SiCl<sub>3</sub>CH<sub>3</sub>* → CH<sub>3</sub>* + SiCl<sub>3</sub>* on Co(0001) by RPBE//rev-vdW-DF2 (remark: the path may rise further; only an estimate, as no saddle converged; further bonds break past the saddle; the reactant is unbound in this method, so this means little) → barrier height from the adsorbed reactant to the transition state 1.79 eV